Computed values

At the transition-state theory on optB88-vdW//r2SCAN+rVV10 (no better than guessing on published processes) level, the initial uptake of dichlorobis(cyclopentadienyl)hafnium after the inhibitor acetylacetone (enol) (100 Pa; a full layer wherever it stays) on bare W(110) versus amorphous SiO2 with 4.1 OH per nm² (precursor at 10 Pa) (remark: r2SCAN+rVV10 missed its lab check on sticking probabilities; first steps on ideal surfaces, not a film's selectivity; one patch of a glass that a learned potential made; the limits are for a further step that takes 1 s or no time; the reference surface relaxed to a lower form; the slab has a lower form; this approach missed its lab check on selectivity; uptake on SiO2 may be too low; uptake on W(110) may be too high) shows a lower bound on log10 of the ratio of uptake rates, W(110) to SiO2, at 150 °C of -17.6, a lower bound on log10 of the ratio of uptake rates, W(110) to SiO2, at 250 °C of -15.7, a lower bound on log10 of the ratio of uptake rates, W(110) to SiO2, at 350 °C of -15.0, an upper bound of log_10(r_W(110)/r_SiO2), r = uptake rate, at 150 °C of -3.7, an upper bound of log_10(r_W(110)/r_SiO2), r = uptake rate, at 250 °C of -2.8 and an upper bound of log_10(r_W(110)/r_SiO2), r = uptake rate, at 350 °C of -2.1.